Computed values

crystal; space group; system; theory; remark; result
cubic silicon (Si); Fd-3m; [100] tensile test under a steady hydrostatic tensile preload of 2 GPa, otherwise free to deform, stress and strain zeroed after preloading; DFT (r2SCAN); -; "volume change (at 15% tensile strain) 9.5 %; volume change (at 17.5% tensile strain) 11.5 %; volume change (at 20% tensile strain) 13.6 %; volume change (at 22.5% tensile strain) 15.7 %; volume change (at 25% tensile strain) 17.6 %; volume change (at 27.5% tensile strain) 19.1 %"
cubic iridium (Ir); Fm-3m; pure shear stress on the (110) plane in the [1-10] direction; DFT (r2SCAN); -; "volume change (at 1.4% shear strain) 0.0 %; volume change (at 3.5% shear strain) 0.1 %; volume change (at 7% shear strain) 0.2 %; volume change (at 10.5% shear strain) 0.5 %"
hexagonal gallium nitride (GaN); P6_3mc; WZ, [10-11] tension, other σij = 0; DFT (r2SCAN); -; "volume change (at 1% tensile strain) 0.5 %; volume change (at 2.5% tensile strain) 1.1 %; volume change (at 5% tensile strain) 2.3 %; volume change (at 7.5% tensile strain) 3.4 %; volume change (at 10% tensile strain) 4.7 %; volume change (at 12.5% tensile strain) 6.0 %"
aluminum nitride (AlN); P6_3mc; ordered alloy with Sc substituting for 1 of 2 Al atoms, wurtzite, charge-neutral AlScN2 cell, space group P3m1, Sc occupying entire (0001) planes, (10-10)[-12-10] shear with all other stress components relaxed; DFT (r2SCAN); -; "volume change (at 1.4% shear strain) 0.0 %; volume change (at 3.5% shear strain) 0.0 %; volume change (at 7% shear strain) -0.2 %; volume change (at 10.5% shear strain) -0.5 %; volume change (at 14% shear strain) -1.0 %; volume change (at 16.5% shear strain) -1.6 %"
NiAl; Pm-3m; under a constant hydrostatic tension of 2 GPa, in tension along [111], other stresses relaxed, stress and strain counted from the hydrostatic state; DFT (r2SCAN); -; "volume change (at 1% tensile strain) 0.6 %; volume change (at 2.5% tensile strain) 1.5 %; volume change (at 5% tensile strain) 3.0 %; volume change (at 7.5% tensile strain) 4.5 %; volume change (at 10% tensile strain) 5.9 %"
cubic titanium nitride (TiN); Fm-3m; pure shear stress on the (001) plane in the [110] direction; DFT (r2SCAN); -; "volume change (at 1.4% shear strain) 0.0 %; volume change (at 3.5% shear strain) 0.0 %; volume change (at 7% shear strain) 0.0 %; volume change (at 10.5% shear strain) 0.0 %; volume change (at 14% shear strain) 0.1 %; volume change (at 17.5% shear strain) 0.2 %"
gallium arsenide (GaAs); F-43m; ordered alloy with P substituting for 1 of 4 As atoms, neutral Ga4As3P supercell, space group P-43m, (111)[11-2] shear, all other stress components relaxed; DFT (r2SCAN); -; "volume change (at 42% shear strain) -4.7 %; volume change (at 45.5% shear strain) -5.6 %; volume change (at 49% shear strain) -6.7 %"
hexagonal silicon nitride (Si3N4); P6_3/m; β-Si3N4 type, (11-20) biaxial tension with equal in-plane strains, zero stress along the plane normal; DFT (r2SCAN); "past the peak, where the crystal may have given way; past the first instability in r2SCAN"; volume change (at 21% biaxial strain) 21.4 %
cubic copper (Cu); Fm-3m; [111] tensile test at a constant confining pressure of 8 GPa, other stresses relaxed, stress and strain measured from the hydrostatically compressed state; DFT (r2SCAN); past the first instability in r2SCAN; "volume change (at 12.5% tensile strain) 7.4 %; volume change (at 15% tensile strain) 9.2 %; volume change (at 17.5% tensile strain) 11.0 %; volume change (at 20% tensile strain) 12.8 %; volume change (at 22.5% tensile strain) 14.8 %; volume change (at 25% tensile strain) 16.6 %"
cubic carbon (C); Fd-3m; [100] tensile deformation with full transverse and shear relaxation; DFT (r2SCAN); -; "volume change (at 15% tensile strain) 14.3 %; volume change (at 17.5% tensile strain) 17.1 %; volume change (at 20% tensile strain) 20.3 %; volume change (at 22.5% tensile strain) 23.5 %; volume change (at 25% tensile strain) 26.7 %; volume change (at 27.5% tensile strain) 30.2 %"
tetragonal tungsten disilicide (WSi2); I4/mmm; C11b-type, pure shear on (110) along [1-11] (other stresses relaxed) with a constant 2 GPa hydrostatic tensile preload, stress and strain zeroed at the preload; DFT (r2SCAN); -; "volume change (at 21% shear strain) 2.8 %; volume change (at 24.5% shear strain) 3.7 %; volume change (at 28% shear strain) 4.7 %"
cubic indium phosphide (InP); F-43m; [111] tensile test at a constant confining pressure of 4 GPa, other stresses relaxed, stress and strain measured from the hydrostatically compressed state; DFT (r2SCAN); past the first instability in r2SCAN; "volume change (at 17.5% tensile strain) 10.4 %; volume change (at 20% tensile strain) 12.7 %; volume change (at 22.5% tensile strain) 15.2 %"
cubic ruthenium aluminide (RuAl); Pm-3m; pure shear stress on the (112) plane in the [11-1] direction; DFT (r2SCAN); "run without spin, though a magnetic state lies lower at the highest stress; past the first instability in r2SCAN"; "volume change (at 21% shear strain) 2.3 %; volume change (at 24.5% shear strain) 3.2 %; volume change (at 26.5% shear strain) 3.7 %; volume change (at 28% shear strain) 4.1 %; volume change (at 31.5% shear strain) 5.1 %"
hexagonal ruthenium (Ru); P6_3/mmc; pure shear stress on the (0001) plane in the [1-100] direction; DFT (r2SCAN); -; volume change (at 17.5% shear strain) 1.5 %
cubic tantalum (Ta); Im-3m; [110] tensile deformation with full transverse and shear relaxation; DFT (r2SCAN); past the first instability in r2SCAN; "volume change (at 25% tensile strain) 12.1 %; volume change (at 27.5% tensile strain) 13.6 %; volume change (at 30% tensile strain) 15.3 %; volume change (at 32.5% tensile strain) 17.2 %; volume change (at 35% tensile strain) 18.9 %; volume change (at 37.5% tensile strain) 20.7 %"
cubic rhodium (Rh); Fm-3m; pure shear stress on the (001) plane in the [100] direction; DFT (r2SCAN); -; "volume change (at 1.4% shear strain) 0.0 %; volume change (at 3.5% shear strain) 0.1 %; volume change (at 7% shear strain) 0.5 %; volume change (at 10.5% shear strain) 1.1 %; volume change (at 12.2% shear strain) 1.4 %; volume change (at 14% shear strain) 1.8 %"
tetragonal indium (In); I4/mmm; body-centred tetragonal structure, in tension along [110], other stresses relaxed; DFT (r2SCAN); in r2SCAN the structure is unstable, or nearly so, even before it's strained; "volume change (at 1% tensile strain) 0.1 %; volume change (at 1.75% tensile strain) 0.2 %; volume change (at 2.1% tensile strain) 0.1 %; volume change (at 2.5% tensile strain) 0.2 %"
hexagonal tantalum nitride (TaN); P-6m2; WC-type crystal, [0001] tensile test, cell otherwise free to relax; DFT (r2SCAN); past the first instability in r2SCAN; "volume change (at 17.5% tensile strain) 13.5 %; volume change (at 20% tensile strain) 15.8 %; volume change (at 22.5% tensile strain) 18.0 %; volume change (at 25% tensile strain) 20.4 %; volume change (at 27.5% tensile strain) 22.9 %; volume change (at 30% tensile strain) 25.4 %"
hexagonal silicon carbide (SiC); P6_3mc; 4H polytype, pure shear stress on the (0001) plane in the [1-100] direction; DFT (r2SCAN); -; "volume change (at 21% shear strain) -0.5 %; volume change (at 24.5% shear strain) -0.8 %; volume change (at 28% shear strain) -1.1 %; volume change (at 28.9% shear strain) -1.3 %; volume change (at 29.3% shear strain) -1.4 %"
cubic aluminum (Al); Fm-3m; [111] tensile test at a constant confining pressure of 4 GPa, other stresses relaxed, stress and strain measured from the hydrostatically compressed state; DFT (r2SCAN); -; volume change (at 15% tensile strain) 9.2 %
rhombohedral lithium niobate (LiNbO3); R3c; LiNbO3-type crystal, [10-11] tensile test, cell otherwise free to relax; DFT (r2SCAN); "the structure may change to another form before the highest stress; past the first instability in r2SCAN"; "volume change (at 10% tensile strain) 7.0 %; volume change (at 11.2% tensile strain) 8.3 %; volume change (at 12.5% tensile strain) 9.6 %; volume change (at 15% tensile strain) 11.9 %; volume change (at 17.5% tensile strain) 14.2 %; volume change (at 20% tensile strain) 16.3 %"
cubic molybdenum (Mo); Im-3m; [221] tensile deformation with full transverse and shear relaxation; DFT (r2SCAN); -; "volume change (at 1% tensile strain) 0.3 %; volume change (at 2.5% tensile strain) 0.9 %; volume change (at 5% tensile strain) 1.9 %; volume change (at 7.5% tensile strain) 2.9 %; volume change (at 10% tensile strain) 3.8 %; volume change (at 12.5% tensile strain) 4.7 %"
cubic scandium trialuminide (Al3Sc); Pm-3m; L1_2 phase, under uniaxial tensile stress along [111]; DFT (r2SCAN); -; "volume change (at 1% tensile strain) 0.7 %; volume change (at 2.5% tensile strain) 1.8 %; volume change (at 5% tensile strain) 3.6 %; volume change (at 7.5% tensile strain) 5.5 %; volume change (at 10% tensile strain) 7.6 %; volume change (at 12.5% tensile strain) 9.8 %"
BaTiO3; P4mm; tetragonal perovskite structure, in tension along [100], other stresses relaxed; DFT (r2SCAN); in r2SCAN the structure is unstable, or nearly so, even before it's strained; "volume change (at 30% tensile strain) 17.0 %; volume change (at 32.5% tensile strain) 18.9 %"
orthorhombic nickel monosilicide (NiSi); Pnma; MnP prototype, b < a < c setting, uniaxial deformation normal to the (100) plane, in-plane lattice fixed; DFT (r2SCAN); -; "volume change (at 18% tensile strain) 18.0 %; volume change (at 21% tensile strain) 21.0 %; volume change (at 24% tensile strain) 24.0 %; volume change (at 27% tensile strain) 27.0 %"
cubic niobium nitride (NbN); Fm-3m; [111] tensile deformation with full transverse and shear relaxation; DFT (r2SCAN); in r2SCAN the structure is unstable, or nearly so, even before it's strained; "volume change (at 15% tensile strain) 3.0 %; volume change (at 17.5% tensile strain) 3.9 %; volume change (at 20% tensile strain) 4.9 %; volume change (at 22.5% tensile strain) 6.2 %; volume change (at 25% tensile strain) 7.5 %; volume change (at 27.5% tensile strain) 9.0 %"
cubic magnesium oxide (MgO); Fm-3m; [100] tensile deformation with full transverse and shear relaxation; DFT (r2SCAN); -; "volume change (at 1% tensile strain) 0.5 %; volume change (at 2.5% tensile strain) 1.4 %; volume change (at 5% tensile strain) 2.8 %; volume change (at 7.5% tensile strain) 4.3 %; volume change (at 10% tensile strain) 5.9 %"
cubic cobalt disilicide (CoSi2); Fm-3m; fluorite-type structure, in uniaxial strain normal to (100), lateral lattice held; DFT (r2SCAN); run without spin, though a magnetic state lies lower at the highest stress; "volume change (at 1.2% tensile strain) 1.2 %; volume change (at 3% tensile strain) 3.0 %; volume change (at 6% tensile strain) 6.0 %; volume change (at 9% tensile strain) 9.0 %; volume change (at 12% tensile strain) 12.0 %; volume change (at 15% tensile strain) 15.0 %"
BAs; F-43m; in shear on (111) along [11-2], other stresses relaxed; DFT (r2SCAN); -; "volume change (at 42% shear strain) -1.8 %; volume change (at 45.5% shear strain) -1.9 %; volume change (at 49% shear strain) -2.1 %"
cubic cadmium telluride (CdTe); F-43m; [100] tensile deformation with full transverse and shear relaxation; DFT (r2SCAN); past the first instability in r2SCAN; volume change (at 47.5% tensile strain) 9.8 %
rhombohedral lithium tantalate (LiTaO3); R3c; LiNbO3-type, (01-12)[0-111] shear, other stress components relaxed; DFT (r2SCAN); -; "volume change (at 1.4% shear strain) -0.1 %; volume change (at 3.5% shear strain) -0.2 %; volume change (at 7% shear strain) -0.5 %; volume change (at 10.5% shear strain) -0.5 %; volume change (at 14% shear strain) -0.3 %; volume change (at 17.5% shear strain) 0.8 %"
tetragonal molybdenum disilicide (MoSi2); I4/mmm; C11b, uniaxial strain ⊥ (110), transverse lattice vectors fixed; DFT (r2SCAN); past the first instability in r2SCAN; "volume change (at 12% tensile strain) 12.0 %; volume change (at 15% tensile strain) 15.0 %; volume change (at 18% tensile strain) 18.0 %; volume change (at 21% tensile strain) 21.0 %; volume change (at 24% tensile strain) 24.0 %; volume change (at 27% tensile strain) 27.0 %"